Simulation summary

HfTiO$_4$ (No. 7), in the HfZrO$_4$ lattice / r²SCAN / theoretical electronic band gap 3.19 eV [lab value: HfTiO4 (orthorhombic, Pbcn): optical gap 3.42 eV (nanostructure, nanocrystalline sputtered film, allowed indirect transition, optical transmission)]
D019 Ti$_3$Al / r²SCAN / frequency of the lowest Γ-point optical mode (negative values denote imaginary frequencies) 156.0 1/cm
CoRh$_3$ (No. 65) / PBEsol / mean density of states in a window of roughly ±0.2 eV centred on E$_F$ 1.738 states/eV per atom / average band velocity magnitude at E$_F$ 3.091 10⁵ m/s / spin polarization near the Fermi level -32.48 % / maximum local spin moment 1.837 Bohr magnetons
Ta$_2$GeTe (No. 44) / CHGNet 0.3.0 (machine-learned potential) (remark: doubtful: it relaxed to a cell whose proportions differ from the given one's by over 8%) / V/N 20.6 Å^3/atom
Na$_2$CoGaO$_4$ (No. 12), +0.8% strain applied along the [010] axis / PBEsol (remark: without LO-TO splitting) / ω$_{max}$(Γ) 563 1/cm
cubic perovskite YAlO$_3$, in the InAlO$_3$ lattice / PBE / mean nearest-neighbor separation 2.013 Å / Y-site bond length averaged over the 12 nearest neighbours 2.629 Å
MgHgSeTe (R3m), -1.5% uniaxial strain along [1-100] / GW (G0W0 from PBEsol) / theoretical electronic band gap 0.77 eV
ScInGa2O6 (Cm), -1% biaxial strain in the (001) plane / LDA (remark: doubtful) / orientationally averaged effective hole mass (harmonic average) 4.088 m_0
Ga3AlAs2Sb2 (R3m), +1.5% biaxial strain in the (0001) plane / MACE-MPA-0 (machine-learned potential) / elastic strain energy 4.060 meV per atom / direction-averaged in-plane stress σ$_{ip}$ (positive for tension) 1.575 GPa
RuCuAl$_4$ (No. 123), (110) in-plane biaxial strain of +1.5% / PBEsol / mean density of states in a window of roughly ±0.2 eV centred on E$_F$ 0.360 states/eV per atom / elastic strain energy 4.435 meV per atom / direction-averaged in-plane stress σ$_{ip}$ (positive for tension) 2.986 GPa
Al$_2$AsSb (No. 160) / PBE+D3 / single-crystal elastic constant C13 29.76 GPa / single-crystal elastic constant C33 121.3 GPa / single-crystal elastic constant C44 30.82 GPa
IrCo$_2$NiAl$_4$ (No. 123) / PET-OMat-S (machine-learned potential) (remark: without LO-TO splitting) / ω$_{max}$(Γ) 420 1/cm